formula	space group	case	theory	remark	result
MoTiW2Te8	P3m1	As-for-Te substitution (AsTe) (site 8 of 8), on 1 of 24 sublattice sites	HSE06 hybrid DFT	-	density of states within about 0.4 eV of the Fermi level 0.200 states/eV per atom
AlPt3Fe2	Cmmm	(010)-oriented surface, 17.5 Å thick	r2SCAN meta-GGA	-	work function 4.93 eV
ordered SnS1.5Te0.5	P1	As-for-Te substitution (AsTe) (site 1 of 2), on 1 of 4 sublattice sites	r²SCAN+D3(BJ)	-	density of states within about 0.4 eV of the Fermi level 0.127 states/eV per atom
Mg3SSe2	Immm	(100)-oriented surface, 9.5 Å thick	HSEsol	-	electron affinity 3.62 eV
V3AgS6	R-3	(11-20) surface, 10.9 Å film	r2SCAN meta-GGA	doubtful: the reference from which the result counts may be unsound	surface energy 0.20 J/m2
B2 AgLa	-	(110)-oriented surface, 10.6 Å thick	r²SCAN+SOC	-	work function 2.87 eV
InScMgS4	Imma	Bi-for-Sc substitution (BiSc), on 1 of 4 sublattice sites	HSE06 hybrid DFT	-	calculated widest gap near the Fermi level 1.133 eV; calculated gap between filled and empty levels 1.133 eV
AlCrZnS4	Imma	neutral missing S atom (VS) (next to 1 Al, 2 Cr and 1 Zn), 28-site supercell	vdW-DF-cx	-	calculated widest gap near the Fermi level 0.621 eV; calculated gap between filled and empty levels 0.621 eV
Sr4CaCdP2Bi2	P4/mmm	-	DFT (PBEsol)	-	volume 33.4 Å³/atom
CdZn3S2Se2	Cm	(010) surface, 4.0 Å film	DFT-LDA	-	electron affinity 3.38 eV
BiIn4	C2/m	(001)-oriented surface, 16.5 Å thick	DFT-LDA	doubtful	density of states within about 0.2 eV of the Fermi level 0.457 states/eV per atom
TaNbCo3Cu	R3m	-	revTPSS	-	density of states within about 0.4 eV of the Fermi level 1.327 states/eV per atom
Al2Ti	I41/amd	(001)-oriented surface, 18.1 Å thick	r2SCAN meta-GGA	-	work function 4.34 eV
CsClF2	Pnnm	(001) surface, 9.7 Å film	HSE06 hybrid DFT	-	electron affinity 1.74 eV
B2 PtSc	Pm-3m	(110)-oriented surface, 6.9 Å thick	r2SCAN meta-GGA	-	density of states within about 0.2 eV of the Fermi level 0.651 states/eV per atom
Bi2Ba4O	I4mm	(100)-oriented surface, 10.4 Å thick	HISS	doubtful: the cells may differ in a second way, such as a distortion that only some of them made, so their differences needn't come from the stated change	calculated smallest direct gap 0.630 eV
Pd2W	Immm	neutral missing W atom (VW), 27-site supercell	r²SCAN-L	-	density of states within about 0.4 eV of the Fermi level 0.629 states/eV per atom
Sc2ZrIn	I4/mmm	(100) surface, 13.1 Å film	DFT-LDA	doubtful: it includes the strain energy of another functional's geometry	surface energy 1.59 J/m2
Sn4RhLa2	Amm2	(110)-oriented surface, 6.5 Å thick	r2SCAN meta-GGA	doubtful: the gap is so narrow that the bands may be crossed or inverted	calculated smallest direct gap 0.137 eV
CoNi2Se4	C2/m	(010) surface, 3.6 Å film	r2SCAN meta-GGA	-	density of states within about 0.2 eV of the Fermi level 0.900 states/eV per atom
SnMn2Sr2O8	C2/m	-	DFT (PBEsol)	-	net magnetic moment 0.46 μB/atom
Pd9Y2Te	P4/mmm	Zr-for-Y substitution (ZrY), on 1 of 4 sublattice sites	HSE06 hybrid DFT	doubtful: it includes the strain energy of another functional's geometry	substitution energy 0.20 eV
Co4Nb3TaP4	Pm	-	SevenNet-l3i5 (machine-learned potential)	-	transverse speed of sound in a polycrystal 3.046 km/s; elastic Debye temperature 434.8 K
Ga5InAs6	P-4m2	Si-for-Ga substitution (SiGa) (site 3 of 3), on 1 of 20 sublattice sites	MACE-MPA-0 (machine-learned potential)	-	substitution energy 0.95 eV
NiSrGe3	I4mm	-	PBEsol+DMFT	-	largest lasting moment of a d shell in the paramagnet 0.032 μB; largest instantaneous moment of a d shell 0.968 μB
CrB-type GaLa	-	(100)-oriented surface, 4.5 Å thick	MS-PBEl	-	density of states within about 0.2 eV of the Fermi level 1.143 states/eV per atom
AuIn3Sn2S8	R3m	neutral missing Sn atom (VSn) (4-fold site), 28-site supercell	HSE06 hybrid DFT	-	density of states within about 0.4 eV of the Fermi level 0.168 states/eV per atom
Zn2Au4YMg	R-3m	-	MACE-MPA-0 (machine-learned potential)	without LO-TO splitting	highest zone-center phonon frequency 253 cm-1
RhPt4	R-3m	(10-11) surface, 7.1 Å film	SOGGA	doubtful: it includes the strain energy of another functional's geometry	surface energy 2.45 J/m2
Co2Fe	C2/m	-	r2SCAN meta-GGA	doubtful: it includes the strain energy of another functional's geometry	formation energy -0.12 eV/atom
Sn4Ge4TeSSe6	Pm	-	HSE06 hybrid DFT	-	formation energy -0.25 eV/atom
Hf5S5Se3Te2	Cm	-	DFT-LDA	doubtful: it includes the strain energy of another functional's geometry	formation energy -1.46 eV/atom